First-principles data

Compound & Space group & Case & Theory & Remark & Result & lab value \\
\hline
ScGaF6 & R-3 & - & r2SCAN & - & ρ 3.581 g/cc; lattice parameter c 13.63 angstrom; average Sc-site bond length (6 nearest neighbors) 2.024 angstrom & - \\
Cd2 Pb3 S6 Sn1 & No. 156 & - & PET-OMAD-S (machine-learned potential) & - & G$_H$ 25.27 GPa; Young's modulus (Voigt–Reuss–Hill average) 66.66 GPa; elastic tensor component C$_{11}$ 89.00 GPa; elastic tensor component C$_{12}$ 42.52 GPa; elastic tensor component C$_{13}$ 50.31 GPa; elastic tensor component C$_{33}$ 88.31 GPa & - \\
carbon bisulfide & No. 60 & - & rev-vdW-DF2 & doubtful & effective mass of electrons 1.32 m₀ & - \\
Pt2 Ta5 V1 & No. 115 & ferromagnetically ordered & WC & doubtful: it includes the strain energy of another functional's geometry & formation energy from the elements -0.4 eV atom⁻¹ & - \\
C$_{34}$H$_{24}$Te$_2$ & No. 15 & - & SCAN+rVV10 & - & average volume per atom 10 Å^3/atom & - \\
Ag1 Ga1 S1 Te1 & No. 24 & - & LDA & - & effective mass of electrons 0.07 m₀ & - \\
KMnBr6 & R-3 & - & r2SCAN+SOC & - & magnetic moment per atom 0.4 μB/atom & - \\
Ti2Al3 & I4/mmm & - & PET-OMat-S (machine-learned potential) & - & average volume per atom 16 Å^3/atom & - \\
B2 Mg1 N4 Si1 & No. 121 & - & RPA@r2SCAN & - & formation energy from the elements -0.9 eV atom⁻¹ & - \\
CdSnAs2 & Ama2 & - & r2SCAN+D3(BJ) & - & average volume per atom 28 Å^3/atom & - \\
FeCoNi2 & I4/mmm & -1.2% biaxial strain in the (001) plane & r2SCAN & - & magnetic moment per atom 1.5 μB/atom & - \\
C1 O8 Rb3 V1 & No. 8 & - & HSE06 & - & formation energy from the elements -1.7 eV atom⁻¹ & - \\
Br6 In1 Sc1 & No. 225 & - & PBEsol+SOC & - & direction-averaged hole mass m$_h$ (harmonic mean) 1.110 m₀ & - \\
ZrSn5N8 & R-3m & - & AK13 & doubtful & average electronic part of the relative permittivity 7.445; directionally averaged long-wavelength refractive index 2.729 & - \\
C$_2$H$_5$F$_6$N$_2$As & No. 14 & - & PET-MAD-S 1.6+D3(BJ) (machine-learned potential) & - & bulk modulus 18 GPa & - \\
Ag7 Zn3 & No. 12 & -3% equibiaxial strain in (001) & r2SCAN+D4 & - & calculated energy gap 0.0 eV & - \\
α-niobium hemicarbide & No. 62 & - & r2SCAN & - & formation energy from the elements -0.6 eV atom⁻¹ & Nb2C (β): formation enthalpy -0.67359 eV/atom (298.15 K) \\
Be1 Mg1 Se2 & No. 122 & - & BEEF-vdW & - & effective mass of electrons 0.40 m₀ & - \\
C12H12N2Te2 & P-1 & - & HSE06+D3 & - & calculated energy gap 2.3 eV & - \\
SbB3P3As & Cm & - & PET-OMat-S (machine-learned potential) & - & formation energy from the elements 0.2 eV atom⁻¹ & - \\
Hf5Al2N3 & R-3m & +0.5% uniaxial strain along [11-20] & PBEsol & - & near-Fermi-level density of states (DOS, window half-width ≈ 0.2 eV) 0.343 states/eV per atom; energy difference ΔE with respect to the unstrained lattice 0.331 meV atom⁻¹; applied uniaxial stress (σ > 0 for tension) 1.498 GPa & - \\
Bi2 S6 Sr3 & No. 166 & - & MACE-MPA-0+D3(BJ) (machine-learned potential) & - & G$_H$ 23.50 GPa; Young's modulus (Voigt–Reuss–Hill average) 58.28 GPa; elastic tensor component C$_{11}$ 89.96 GPa; elastic tensor component C$_{12}$ 25.70 GPa; elastic tensor component C$_{13}$ 23.73 GPa; elastic tensor component C$_{33}$ 38.87 GPa & - \\
Co1 Ni6 Sb1 & No. 123 & - & PBEsol+DMFT & - & long-time d-shell moment in the paramagnet (maximum over sites) 1.525 Bohr magnetons; largest instantaneous d-shell magnetic moment 1.841 Bohr magnetons & - \\
Co1 Ni14 Pt1 & No. 38 & - & EAM (force field) & - & G$_H$ 75.42 GPa; Young's modulus (Voigt–Reuss–Hill average) 198.1 GPa; Hill-averaged Poisson ratio 0.313; polycrystalline longitudinal sound velocity 5.240 km/s; polycrystalline shear wave velocity 2.733 km/s; θ$_D$^el 408.6 K & - \\